Task: estimate the PBEsol result for Ag2TlPBr6 (R-3, rhombohedral).
Answer: direction-averaged hole mass m_h (harmonic mean) 0.449 m_e, Voigt–Reuss–Hill shear modulus 7.23 GPa, aggregate Young's modulus Y (VRH) 18.31 GPa, second-order elastic constant C11 30.34 GPa and second-order elastic constant C12 13.11 GPa